Computed values

Formula & Space group & Case & Functional & Remark & Result \\
\hline
AgNbSe3 & Cmcm & (100) surface, 6.9 Å film & HISS & doubtful: this k-mesh is coarse for a metal & conduction band minimum below the vacuum level 4.97 eV \\
AlAs$_4$In$_3$ & Fmm2 & - & r²SCAN & - & average electron effective mass 0.05 mₑ \\
O$_7$Sn$_2$Sr$_3$ & Cmcm & Cu-on-Sn substitution, 1-in-4 replacement & r2SCAN+D3(BJ) & - & total magnetization of the cell 1 μ_B; largest atomic spin magnetic moment 0.522 μ_B \\
AgCuIr$_3$Ru$_5$ & P3m1 & - & LDA & - & electronic DOS in a window of about ±0.4 eV centered on the Fermi energy 1.020 states/eV per atom; degree of spin polarisation around E$_F$ 0.15 %; largest atomic spin magnetic moment 0.273 μ_B \\
Rh5NiS8 & I-4m2 & neutral Rh vacancy (4-fold site), 28-atom cell & PBEsol+DMFT & - & maximum PM-phase persistent d-shell moment 0.277 μ_B; maximum instantaneous local moment of a d shell 1.311 μ_B \\
C15 ScIr2 & Fd-3m & neutral Ir-on-Sc antisite, 24-atom cell & TPSS & - & electronic DOS in a window of about ±0.4 eV centered on the Fermi energy 0.903 states/eV per atom \\
InGaSeTe & P3m1 & - & HISS & - & calculated electronic band gap 0.94 eV \\
HC2N3 & Cmc21 & neutral N interstitial, 48-atom cell & GGA-PBEsol & - & total magnetization of the cell 1 μ_B; largest atomic spin magnetic moment 0.250 μ_B \\